Computed values

r2SCAN-D4/SMD//B3LYP-D4 gives cleavage of the Si–O bond in Si(CH3)3-OSiH3, a molecular model of low-k organosilicate glass, by the HF2⁻ ion in water (1 M etchant, 3 more waters treated explicitly, associative channel) (remark: this method missed its lab check) a free energy of activation ΔG_act (25 °C, max. rise from reactants or any prior minimum) of 85.2 kJ mol⁻¹ and a lg(k/s⁻¹) per bond from Eyring theory at 25 °C and c(etchant) = 1 mol/L of -2.1. r2SCAN+rVV10 gives a slab model of the tetragonal Hf0.5Zr0.5O2 (110) surface (P42/nmc, free-standing, 2 cation layers) (indices based on a 3.6 × 3.6 × 5.2 Å unit cell, layered Hf/Zr ordering, 2 adsorbed H2O per face, 26 Å² surface cell) (remark: not checked against measurements) an E_form from bulk monoclinic P21/c and free molecular H2O at 0 K of -97.4 meV per cation and a parent-crystal ΔE vs. bulk monoclinic (P21/c) of 94.9 meV per cation. HSE06 gives Ag at an interstitial site (Ag_i) in α-quartz silica (spin-polarized, total moment 1 μB at charge state 0 and 0 μB at charge state -1, not the lowest-energy structure but a metastable one at charge state 0) (remark: one charge is never the lowest (negative U); such barriers missed their lab check, and real ones can be far lower) an Eb,n (classical, CC diagram, q = 0 before capture) of 1.55 eV, a Marcus electron-capture barrier, q = 0 of 1.70 eV and a ΔEb for h⁺ capture (Marcus), initial charge state -1 of 1.69 eV. r2SCAN gives O on C's site next to interstitial H in 3C-SiC [F-43m] (in its lowest form at each charge) (remark: not checked against measurements) a P_min (q = +1, EF at VBM), lowest principal value of the elastic dipole tensor Pij (P > 0 for expansion) of 1.4 eV, an intermediate principal value of the elastic dipole tensor (positive = expansive) for charge state +1, Fermi level at the VBM of 1.8 eV and a highest principal component of the elastic dipole tensor, P_max (charge state +1, Fermi level at the valence band maximum, positive for expansion of the host) of 13.6 eV. B2GP-PLYP-D3(BJ)//ωB97X-D3(BJ) gives SiH(OH)⁻ formation by electron attachment to gas-phase SiH2(OH) with loss of a neutral hydrogen atom (remark: not checked against measurements) a thermochemical onset at 0 K of 2.09 eV. HSE06 gives a peroxide defect formed by hole self-trapping (charge state +2) in amorphous In-Ga-Zn-O (In:Ga:Zn = 5:1:6) (on atoms within a few Å of an O site at the top of the valence band, originally bonded to Ga at 1.88 Å, Zn at 2.00 Å, In at 2.15 Å, Zn at 2.17 Å, Fermi level at the conduction band minimum, against the perfect film) (remark: a learned potential made the glass; not checked against measurements, and a related check on crystals missed; one site in one model; includes a lasting rearrangement of the glass) a formation energy in charge state +2 of 2.62 eV. r2SCAN+rVV10 predicts that polar orthorhombic (Pca21) HfO2 with Sn on 6.25% of the cation sites ((111) film at -2% biaxial strain, one quasi-random Hf30Sn2O64 cell, single domain, axis 1 the long one and 3 along the polarization as counted from fluorite) (remark: not checked against measurements) has a piezoelectric coefficient e33 of -1.82 C/m², a piezoelectric coefficient e31 of -1.35 C/m², a piezoelectric coefficient e32 of -1.52 C/m², a piezoelectric coefficient e15 of -0.16 C/m² and a piezoelectric coefficient e24 of 0.63 C/m². LAK gives As2 Ba1 Pd2 [P4/mmm] (r²SCAN geometry) an areal ballistic conductance for transport normal to the (001) plane of 0.259 ×10¹⁵ S/m², an areal ballistic conductance for transport normal to the (100) plane of 0.320 ×10¹⁵ S/m², an areal ballistic conductance for transport normal to the (110) plane of 0.393 ×10¹⁵ S/m², an areal ballistic conductance for transport normal to the (101) plane of 0.325 ×10¹⁵ S/m² and an areal ballistic conductance for transport normal to the (111) plane of 0.365 ×10¹⁵ S/m².